Calculated properties

Calculations on Ge₃SeSn₂Te₄ in R3m with optB88-vdW yield a conduction-band effective mass of 0.37 m0. With HSE, we obtain for Hg₅Se₂Te₃ in R3m (+0.75% strain applied along the [11̄00] axis) an E_strain of 0.241 meV per atom and a uniaxial tensile stress (negative in compression) of 0.332 GPa. With DFT-LDA, we obtain for AsBa₅P₇ in Cm (remark: doubtful: it includes the strain energy of another functional's geometry) a ΔHf of -0.89 eV/atom. Calculations on CaS₄Se₂Zn₅ in P3m1 with HSE yield a calculated bandgap of 2.49 eV. With GGA-PBEsol, we obtain for S₅Sr₆Te in C2/m (at the lattice parameters of Ba₆S₅Te) (remark: without LO-TO splitting) a highest Γ-point phonon frequency of 192 cm⁻¹. With optB88-vdW+U, we obtain for β-cobalt pyroarsenate in C2/m a total magnetic moment per atom of 0.55 μB/atom. With r2SCAN+D3(BJ)-ATM, we obtain for AgAlCdSe₃ in Cm (remark: doubtful) a directional harmonic mean hole mass ⟨1/mh*⟩⁻¹ of 0.886 m0. With GGA-PBEsol, we obtain for Pt3Sn2S2 in R-3m a ΔHf of -0.40 eV/atom.